DFT results

V₂Ca₂SrO₈ [C2/m]
functional: HSE06
density: 3.786 g cm⁻³
⟨dNN⟩: 1.856 Å
a: 9.913 Å
cell length b: 5.527 Å
unit cell dimension c: 7.003 Å
cell angle beta (conventional cell): 114.6 °

SnPt3S3Se5 [Pm], neutral Sn-on-Pt antisite (next to 3 S and 3 Se), 24-atom cell
functional: r2SCAN+D3(BJ)-ATM+SOC
theoretical largest eigenvalue gap in the neighborhood of the Fermi level: 0.435 eV
theoretical energy of the lowest unoccupied state relative to the highest occupied state: 0.435 eV

ZnRhFeTa [F-43m]
functional: r2SCAN
cell volume per atom: 13.6 Å^3/atom

AuCuIn [I4mm], Sn substituting for In, 20% Sn
functional: r2SCAN
average DOS within approximately ±0.4 eV of the Fermi level: 0.290 states/eV per atom

Na₂CsP [Pmmn], neutral vacant P site, cell size N_atoms = 32
functional: r2SCAN
average outward breathing displacement of the defect's nearest neighbours: 0.088 Å
largest displacement magnitude among host-lattice atoms: 0.231 Å

SnSiC₂ [R3m], Bi substitutional on Sn, 1 out of 7
functional: r2SCAN
average DOS within approximately ±0.4 eV of the Fermi level: 0.116 states/eV per atom

1T-PtSe2 [P-3m1], neutral Pt vacancy, 27-atom cell, Pt-rich
functional: MACE-MPA-0 (machine-learned potential)
remark: doubtful: it includes the strain energy of another functional's geometry
defect formation energy: 1.99 eV

RhLaC₂ [P4₁], Pd substitutional on Rh, 1 out of 8
functional: vdW-DF3-opt1
theoretical energy of the lowest unoccupied state relative to the highest occupied state: 0.000 eV

Ga₅N₂P₂As [Imm2]
functional: r2SCAN
cell volume per atom: 16.6 Å^3/atom

Mo₄Nb₃Ti [Pmmm], vanadium substitutional on Nb (site 1 of 2), 1 out of 12
functional: PBEsol
ΔE_sub: 0.21 eV

TiHf₄CN₄ [I4/m], neutral antisite C on the N sublattice, 30-atom supercell, elemental reference states
functional: PBEsol
defect formation energy: 1.58 eV

Cu₃SbS₄ [Fmm2]
functional: r2SCAN
average DOS within approximately ±0.4 eV of the Fermi level: 0.231 states/eV per atom